Computed values

When NbAs (P-6m2) is calculated with r2SCAN+rVV10, the E_form is -0.81 eV/atom.